PET-OMat-S (machine-learned potential) predicts that ordered Ga0.2Al0.8P0.4As0.6 [R3m, #160] has an elastic constant C44 of 37.46 GPa, a Poisson's ratio (Hill average) of 0.252, a Vickers hardness (empirical estimate) of 6.396 GPa, a longitudinal speed of sound in a polycrystal of 6.099 km/s, a transverse speed of sound in a polycrystal of 3.513 km/s and an elastic Debye temperature of 411.6 K. PET-MAD-S 1.6 (machine-learned potential) predicts that CaLu2SbN [P4/mmm, #123] has an elastic constant C44 of 38.60 GPa, a Poisson's ratio (Hill average) of 0.267, a longitudinal speed of sound in a polycrystal of 4.112 km/s, a transverse speed of sound in a polycrystal of 2.320 km/s and an elastic Debye temperature of 277.6 K. MACE-MPA-0 (machine-learned potential) predicts that TaVAl2 [P4/mmm, #123] has an elastic constant C44 of 107.6 GPa, a Poisson's ratio (Hill average) of 0.387, a longitudinal speed of sound in a polycrystal of 5.468 km/s, a transverse speed of sound in a polycrystal of 2.351 km/s and an elastic Debye temperature of 316.1 K. PET-OMat-S (machine-learned potential) gives ordered Ba0.25Sr0.75Al2 [P3m1, #156] an elastic constant C44 of 27.99 GPa, a Poisson's ratio (Hill average) of 0.198, a longitudinal speed of sound in a polycrystal of 5.020 km/s, a transverse speed of sound in a polycrystal of 3.082 km/s and an elastic Debye temperature of 348.8 K. PET-MAD-S 1.6 (machine-learned potential) gives Ti3ZnC2 [P63/mmc] an elastic constant C44 of 76.10 GPa, a Poisson's ratio (Hill average) of 0.254, a longitudinal speed of sound in a polycrystal of 7.122 km/s, a transverse speed of sound in a polycrystal of 4.091 km/s and an elastic Debye temperature of 583.5 K. PET-OMat-S (machine-learned potential) predicts that TiRhCuSi2 [I-4m2, #119] has an elastic constant C44 of 50.88 GPa and a Poisson's ratio (Hill average) of 0.384. PET-OMAD-S (machine-learned potential) gives Zr3BC3 [P4/mmm, #123] an elastic constant C44 of 71.67 GPa, a Poisson's ratio (Hill average) of 0.242, a longitudinal speed of sound in a polycrystal of 7.457 km/s, a transverse speed of sound in a polycrystal of 4.348 km/s and an elastic Debye temperature of 626.8 K. GFN1-xTB (tight binding) predicts that ZrSi4C5 [P3m1, #156] has an elastic constant C44 of -31.09 GPa. LDA gives CaHgAsCl [R-3m, #166] an elastic constant C44 of 16.36 GPa and a Poisson's ratio (Hill average) of 0.354. MACE-MPA-0 (machine-learned potential) gives HfTaAu [P4/nmm] an elastic constant C44 of 78.19 GPa, a Poisson's ratio (Hill average) of 0.342, a longitudinal speed of sound in a polycrystal of 3.921 km/s, a transverse speed of sound in a polycrystal of 1.923 km/s and an elastic Debye temperature of 241.1 K. PET-OMAD-S (machine-learned potential) predicts that YGa6AlN8 [P-42m, #111] has an elastic constant C44 of 87.45 GPa, a Poisson's ratio (Hill average) of 0.315, a longitudinal speed of sound in a polycrystal of 6.858 km/s, a transverse speed of sound in a polycrystal of 3.562 km/s and an elastic Debye temperature of 518.8 K. BEEF-vdW gives MgHfIrRh [F-43m, #216] an elastic constant C44 of 86.85 GPa, a Drude plasma energy (mean over directions) of 2.529 eV, a resistivity times mean free path, ρλ (mean over directions) of 36.85 10⁻¹⁶ Ω m², a Poisson's ratio (Hill average) of 0.315, a longitudinal speed of sound in a polycrystal of 4.536 km/s and a transverse speed of sound in a polycrystal of 2.356 km/s. PBEsol predicts that RhIn2 [I4/mcm, #140] has an elastic constant C44 of 48.45 GPa, a Drude plasma energy (mean over directions) of 6.625 eV, a Drude plasma energy (in the basal plane) of 7.256 eV, a Drude plasma energy (along c) of 5.135 eV, a resistivity times mean free path, ρλ (mean over directions) of 9.391 10⁻¹⁶ Ω m² and a resistivity times mean free path, ρλ (in the basal plane) of 7.954 10⁻¹⁶ Ω m². PET-OMAD-S (machine-learned potential) gives LiMgSeCl [R3m, #160] an elastic constant C44 of 5.32 GPa, a Poisson's ratio (Hill average) of 0.378, a longitudinal speed of sound in a polycrystal of 3.992 km/s, a transverse speed of sound in a polycrystal of 1.766 km/s and an elastic Debye temperature of 205.9 K. PET-MAD-S 1.6 (machine-learned potential) predicts that Zr2RuHg [P4/mmm] has an elastic constant C44 of 11.65 GPa, a Poisson's ratio (Hill average) of 0.414, a longitudinal speed of sound in a polycrystal of 3.776 km/s, a transverse speed of sound in a polycrystal of 1.443 km/s and an elastic Debye temperature of 180.8 K. PET-OMat-S (machine-learned potential) gives Co4AsP3SeS3 [R3, #146] an elastic constant C44 of 113.1 GPa, a highest zone-centre vibration of the computed cell of 421.4 cm⁻¹, an energy of mixing from Co4P4SeS3 and Co4As4SeS3 in the R3 structure of 20.50 meV/atom, a Poisson's ratio (Hill average) of 0.207, a longitudinal speed of sound in a polycrystal of 6.882 km/s and a transverse speed of sound in a polycrystal of 4.181 km/s. PET-MAD-S 1.6 (machine-learned potential) gives chalcopyrite ZnSiSb2 an elastic constant C44 of 39.64 GPa, a highest zone-centre vibration of the computed cell of 338.9 cm⁻¹, a Poisson's ratio (Hill average) of 0.268, a longitudinal speed of sound in a polycrystal of 4.339 km/s, a transverse speed of sound in a polycrystal of 2.443 km/s and an elastic Debye temperature of 268.3 K. PET-OMat-S (machine-learned potential) gives ZnSc4As4S [R3m, #160] an elastic constant C44 of 2.44 GPa and a Poisson's ratio (Hill average) of 0.448. PET-OMat-S (machine-learned potential) gives Rb2K2CdP2 [R-3m] an elastic constant C44 of 6.14 GPa, a Poisson's ratio (Hill average) of 0.276, a longitudinal speed of sound in a polycrystal of 3.058 km/s, a transverse speed of sound in a polycrystal of 1.701 km/s and an elastic Debye temperature of 166.1 K. PET-OMAD-S (machine-learned potential) gives Ta2Nb5 [I4/mmm, #139] an elastic constant C44 of 17.09 GPa, a Poisson's ratio (Hill average) of 0.433, a longitudinal speed of sound in a polycrystal of 4.065 km/s, a transverse speed of sound in a polycrystal of 1.401 km/s and an elastic Debye temperature of 182.4 K. PET-MAD-S 1.6 (machine-learned potential) predicts that Mo2CuRh [P4/mmm, #123] has an elastic constant C44 of 106.1 GPa and a Poisson's ratio (Hill average) of 0.391. HSE06 gives Ni2AlSi [Fm-3m, #225] an elastic constant C44 of 104.8 GPa, a Poisson's ratio (Hill average) of 0.348, a longitudinal speed of sound in a polycrystal of 6.710 km/s, a transverse speed of sound in a polycrystal of 3.242 km/s and an elastic Debye temperature of 485.3 K. PET-OMat-S+D3(BJ) (machine-learned potential) predicts that AsSeBr [P3m1, #156] has an elastic constant C44 of 2.49 GPa and a Poisson's ratio (Hill average) of 0.261. PBEsol gives Sc5Y3N8 [P4mm] an elastic constant C44 of 141.0 GPa, a Poisson's ratio (Hill average) of 0.201, a longitudinal speed of sound in a polycrystal of 8.538 km/s, a transverse speed of sound in a polycrystal of 5.223 km/s and an elastic Debye temperature of 741.0 K.